Calculated properties

According to optB88-vdW//rev-vdW-DF2, the reaction Al(CH3)2(Cp)* → Al(CH3)(Cp)* + CH3* on Al-terminated Al3Ta(110) (remark: the same calculation in rev-vdW-DF2 missed its lab check; only an estimate, as no saddle converged) has an activation barrier relative to the adsorbed reactant of 0.69 eV and a transition-state level on the energy profile, with the gas-phase reactant as zero of -0.79 eV.
At the r²SCAN level, a substitutional nitrogen impurity (N_O) in an amorphous oxide of In and Zn in the atomic ratio 1:2 (mean over sites) (remark: a learned potential made the glass; not checked against measurements, and a related check on crystals missed; the RPA puts such levels lower in energy) shows a (1+/1-) transition level below the conduction band of 0.33 eV.
At the r2SCAN+rVV10 level, SiH4 adsorbed on bare monoclinic ZrO2(001) (coverage 0.93 per nm², intact) (remark: the surface is metastable, as it has a lower form; at best metastable, as a reacted form is lower in r2SCAN+rVV10; a bond of the surface opens) shows a shortest bond from adsorbate Si to surface Zr of 2.97 Å, a shortest bond from adsorbate H to surface Zr of 2.08 Å, a shortest bond from adsorbate Si to surface O of 1.67 Å and a largest Δd(Si-H) on adsorption of 0.153 Å.
At the PBE0-D3(BJ)//ωB97X-D3(BJ) level, the gas-phase dissociative electron attachment e⁻ + GeMe2(SiH3) → GeMe(SiH3) + CH3⁻ (remark: not checked against measurements) shows an E_th (thermochemical, 0 K) of 2.38 eV.
According to rev-vdW-DF2, atomic titanium adsorbed on the Si-terminated (210) surface of TiSi (b < c < a setting) has a shortest Ti–Si bond length between adsorbate and surface of 2.51 Å and a nearest-neighbor distance from adsorbate Ti to surface Ti of 2.58 Å.
At the PBEsol on rescaled r2SCAN geometries level, the bound F–vacancy pair, with the vacancy on the Co site, in cobalt aluminide in Pm-3m, cubic (F next to 1 Co and 4 Al) (remark: not checked against measurements; run without spin, though r2SCAN would give the crystal moments) shows an interstitial F–vacancy binding energy without zero-point correction (positive = attractive) of 2.69 eV and a zero-point-corrected vacancy binding energy E_bind of interstitial F (ZPE from r2SCAN, positive when binding is favorable) of 2.73 eV.
At the ωB97M-V/C-PCM//B3LYP-D4 level, the H3O⁺-promoted hydrolysis of the Si–N bond of the Si3N4 model cluster Si(NH2)2F-NHSiH3 in water (no further explicit waters, etchant at 1 mol/L, associative path) (remark: this method missed its lab check; probably overstates the barrier, as another protonated group would leave first; a lower path may exist; with so few waters the separated reactants lie too high, so the etchant seems too reactive; ωB97M-V's Si-N barriers are far below those from measured etch rates) shows an overall free-energy barrier ΔG‡ (25 °C, largest climb from the reactants or any earlier minimum) of 129.7 kJ mol⁻¹ and a lg(k/s⁻¹) per bond from Eyring theory at 25 °C and c(etchant) = 1 mol/L of -9.9.
According to ωB97M-V//r2SCAN+rVV10, the reaction Cl* → Cl(g) (desorption of a radical) at a surface Si atom on 4H-SiC(0001) with all other sites capped by H (a neighbouring Si bears H, 0.98 nm² cell) (remark: not checked against measurements) has a calculated desorption energy of 5.12 eV.
According to ωB97M-V//ωB97X-D3(BJ), the gas-phase dissociation GeMe2Cl2⁺ → GeMe2Cl⁺ + Cl (remark: not checked against measurements) has a dissociation energy at 0 K of 1.08 eV.
At the rev-vdW-DF2 level, CH3O-covered Si-terminated CoSi2(111) (1.12 nm² cell) (remark: not checked against measurements; the surface itself rearranges; the thin slab's top layer has slid) shows an adlayer formation energy per adsorbate at 6.3 nm⁻², from CH4(g), H2O(g) and H2(g) of 0.08 eV, an adlayer formation energy per adsorbate at 8.1 nm⁻², from CH4(g), H2O(g) and H2(g) of 0.08 eV, an adlayer formation energy per adsorbate at 9.0 nm⁻², from CH4(g), H2O(g) and H2(g) of 0.25 eV and an adlayer formation energy per adsorbate at 9.9 nm⁻², from CH4(g), H2O(g) and H2(g) of 0.36 eV.
According to PBE0-D3(BJ)/SMD//B3LYP-D4 with no outer waters, the aqueous conversion of [Fe(C4H3O6)(H2O)3] (octahedral, sextet, ligand bound by 1 alcohol O and 2 carboxyl O, protonated at alcohol O) to [Fe(C4H3O6)(H2O)4] (octahedral, sextet, ligand bound by 1 alcohol O and 1 carboxyl O, protonated at alcohol O) (balanced by liquid water; ligand, in any protonation state: L-tartrate) (remark: not checked against measurements) has a ΔG° at 25 °C of 15.7 kJ mol⁻¹.
According to a mean-field microkinetic model on r2SCAN+rVV10//rev-vdW-DF2 (worse than guessing on published processes), the thermal ALD cycle MoF5 / purge / H2 / purge for Mo on Mo(110) (doses: 10 Pa for 2 s then 100 Pa for 10 s, with 5 s purges) (remark: this model missed its lab check; unlimited, CVD-like growth from an endless supply of gas; the outcome rests on a by-product's vapour pressure, which is very unsure) has a net Mo atom uptake per ALD cycle at 200 °C of 0.75 atoms/nm².
According to r2SCAN+rVV10, wz-Al0.75Sc0.25N with Si and compensating vacancies on 12.5% and 4.17% of the cation lattice sites, respectively (stress-free, one quasi-random Al28Sc12Si6N48 cell) has a Q_Bader(Al), mean of 2.50 e, a Q_Bader(Si), mean of 3.14 e, a Q_Bader(Sc), mean of 1.89 e and a Q_Bader(N), mean of -2.32 e.
According to r2SCAN+rVV10//rev-vdW-DF2, the reaction cyclo[C(CH2CH3)CH2CH2CHCH]* → EtCpH* + H* on Ru(0001) (EtCpH: 1-ethylcyclopentadiene) (remark: the same calculation in rev-vdW-DF2 missed its lab check) has an activation barrier relative to the adsorbed reactant of 0.43 eV.
At the r2SCAN with HSE06 band edges level, a Ba_Zn center in indium gallium zinc oxide in R3m, rhombohedral (in the growth that favours it most, with chemical potentials relative to the elements of -5.24 eV for Ba and -2.18 eV for Zn) (remark: not checked against measurements) shows a defect formation energy at the valence band maximum (q = +2) of 2.67 eV, a defect formation energy at the valence band maximum (q = 0) of 2.54 eV and an energy of defect formation with the Fermi level at the gap centre of 2.54 eV.
At the r2SCAN + spin-orbit coupling level, Sc3Ni4Ge4 in Immm, orthorhombic (r2SCAN structure, axes a < b < c) shows a G/A (ballistic) across (111) of 0.355 ×10¹⁵ S/m².
At the rev-vdW-DF2 level, the reaction Rh(CH3C(O)CHC(CH2)O)* → Rh* + CH3C(O)CHC(CH2)O* on Si-terminated MnP-type RhSi(011) (axes b < a < c) (remark: this method puts whole depositions too far uphill) shows a Δ_rE for separately adsorbed species of -0.02 eV.
According to r²SCAN, the 6 Ga atoms in amorphous In-Ga-Zn oxide (In:Ga:Zn = 10:1:1) (defect-free, quenched sample 4) (remark: not checked against measurements; a learned potential made the glass) has a site-averaged Ga 1s binding energy shift ΔE_B neglecting final-state effects for the 5 atoms with a first coordination shell of 4 O, relative to the overall Ga average of -0.01 eV.
According to r2SCAN with HSE06 band edges, a W_i center in fluorite calcium fluoride (remark: a lower state may be missing; spin-orbit coupling matters here, and is left out; less sure for a partly filled d or f shell; an unsure finite-size correction; the host's gap may be too narrow) has a (4+/3+) transition level above the valence band of 3.28 eV, a (4+/3+) transition level below the conduction band of 6.16 eV, a (3+/2+) triple donor level above the valence band of 4.45 eV, a (3+/2+) triple donor level below the conduction band of 4.99 eV, a (2+/1+) double donor level above the valence band of 7.07 eV and a (2+/1+) double donor level below the conduction band of 2.37 eV.
At the scalar-relativistic Hartree-Fock level, an isolated pair of neutral O and Cd atoms (lowest electronic state found, head-on collision, by centre-of-mass energy) (remark: not checked against measurements) shows a distance of closest approach r_0 at E = 1000 eV of 0.4599 Å and a distance of closest approach r_0 at E = 3000 eV of 0.2975 Å.
According to B2GP-PLYP-D3(BJ)//ωB97X-D3(BJ), gaseous ZnH(hmds) (name: (bis(trimethylsilyl)amido)hydridozinc) (remark: not checked against measurements) has an IP_vert of 8.58 eV and an adiabatic IP of 8.11 eV.
According to r²SCAN, an O atom (bonded to 3 Ga; 2.84 Å from the defect) at interstitial H (charge +1; as a hydroxyl; nearest metals Ga at 2.4 Å, Ga at 2.5 Å, Ga at 3.0 Å, Ga at 3.3 Å and Ga at 3.4 Å) in a-Ga2O3 (remark: not checked against measurements; a learned potential made the glass; without the cell's charged background, about 0.2 eV higher per unit of positive charge; with the core hole its sign may differ) has an O 1s binding energy shift without final-state effects, relative to the O average in the defect-free film of 0.30 eV and an O 1s binding energy shift without final-state effects, relative to the same atom in the absence of the defect of 0.08 eV.
At the LAK ΔSCF on r2SCAN geometries level, a Zn atom (neighbours O at 1.94, 2.04 and 2.07 Å; H at 1.66 Å; nearest metal Ga at 2.83 Å; 1.66 Å from the defect) at an O vacancy holding one H (charge +1; as H on metal; the missing O was bonded to 1 In, 1 Ga and 1 Zn; nearest metals Zn at 1.8 Å, In at 2.2 Å, Ga at 2.7 Å, Zn at 3.3 Å and Zn at 3.7 Å) in amorphous In-Ga-Zn oxide (In:Ga:Zn = 1:3:2) (remark: not checked against measurements; a learned potential made the glass; without the cell's charged background, about 0.2 eV higher per unit of positive charge) shows a Zn 2p chemical shift in binding energy, referenced to the average of all Zn sites in the defect-free film of 0.16 eV.
According to HSE06//r2SCAN+rVV10, Si(111)-H surface (one H on each top Si atom) at an adsorbed HCl coverage of 1.7 per nm² (1.15 nm² cell) (remark: a rebuilt layer, which a real surface needn't reach; r2SCAN+rVV10 missed its lab check on level shifts) has a shift of the vacuum level from the unmodified surface, relative to the potential deep in the slab of 0.50 eV.
At the r2SCAN + harmonic transition-state theory level, a regular O atom near the interface of amorphous Al2O3 on ZnO(11-20) (0.8 Å into the amorphous Al2O3 from interface 2, total charge +1, reaction: O-H → H on another O, sought towards the channel's middle) (remark: one path at one site in one model; the products have a lower arrangement; only H's modes are counted; no tunnelling; not checked against measurements) shows a deuterium kinetic isotope effect (k_H/k_D) for the backward reaction at 125 °C of 3.7 and a deuterium kinetic isotope effect (k_H/k_D) for the backward reaction at 400 °C of 2.3.
At the rev-vdW-DF2//r2SCAN+rVV10 level, the reaction [C4H9S]* + CoCp2 → C5H5* + [C4H9S]Co(C5H5) (CoCp2 = bis(cyclopentadienyl)cobalt) at a full inhibitor layer of butanethiol (bound by BuSH → C4H9S* + ½ H2; 6.1 per nm²) on clean Cu(111) (1.48 nm² cell) (remark: not checked against measurements; an inhibitor lifts off the surface, over an unknown barrier; from a constrained structure, not a true saddle) shows a transition-state energy relative to the separated reactants of 3.91 eV and a ΔE‡ (from the adsorbed state) of 4.23 eV.
According to r²SCAN, an isolated 3.07 nm thick (111) slab of scandium trialuminide in Pm-3m, cubic (13 atomic layers, with 3.5 N atoms/nm² adsorbed in an ordered layer on the top face) (remark: not checked against measurements) has a nitrogen adsorption energy ΔE_ads per adatom (referenced to ½ N2, negative if favorable, without zero-point correction) of -1.40 eV.
At the r2SCAN+rVV10 level, polar orthorhombic (Pca21) HfO2 with Te on 12.5% of the cation sites (stress-free, one quasi-random Hf28Te4O64 cell, uniform polarization reversal with the polar and spacer layers swapping roles) (remark: not checked against measurements) shows an energy barrier for polarization reversal of 102.0 meV per formula unit, an energy offset of the reversed-polarization state from the starting state, without dopant migration of 7.7 meV per formula unit and a c-axis spontaneous polarization, half the polarization change on switching of 43.8 μC cm⁻².
At the ωB97M-V//r2SCAN+rVV10 level, CO2 adsorbed on α-cristobalite SiO2(101) with 2.4 × 10¹⁴ OSiMe3 and 2.4 × 10¹⁴ OH per cm² (coverage 0.61 per nm², reacted: C2H3O2 (with CH3 from the surface, on Si)) (remark: not checked against measurements; one of several forms of this termination; other products may be lower) shows an adsorption energy with surface reaction, referenced to the gas-phase molecule (exothermic negative) of -1.14 eV.
At the r2SCAN + spin-orbit coupling level, Pd2Sb in Cmc21 (r2SCAN structure, axes a < c < b) shows a resistivity–mean free path product for transport along a, constant-λ approximation of 25.7 ×10⁻¹⁶ Ω m², a resistivity–mean free path product for transport along b, constant-λ approximation of 28.7 ×10⁻¹⁶ Ω m², a ρλ along the c axis at constant λ of 31.2 ×10⁻¹⁶ Ω m² and a ρλ product (constant mean free path, from the direction-averaged conductivity) of 28.4 ×10⁻¹⁶ Ω m².
According to CCSD(T)//ωB97X-D3(BJ), non-resonant production of the Si⁺/S⁻ ion pair by electron impact on gaseous SiS (remark: not checked against measurements) has an E_th (thermochemical, 0 K) of 12.30 eV.
According to rev-vdW-DF2, NH adsorbed on Ir(211) (1.09 nm² cell) has a mean reaction energy per adsorbate for forming the adlayer from NH3(g) and H2(g), at 0.9 nm⁻² of -0.43 eV, a mean reaction energy per adsorbate for forming the adlayer from NH3(g) and H2(g), at 3.7 nm⁻² of -0.19 eV, a mean reaction energy per adsorbate for forming the adlayer from NH3(g) and H2(g), at 5.5 nm⁻² of 0.01 eV, a mean reaction energy per adsorbate for forming the adlayer from NH3(g) and H2(g), at 7.3 nm⁻² of 0.16 eV, a mean reaction energy per adsorbate for forming the adlayer from NH3(g) and H2(g), at 9.1 nm⁻² of 0.29 eV and a mean reaction energy per adsorbate for forming the adlayer from NH3(g) and H2(g), at 11.0 nm⁻² of 0.38 eV.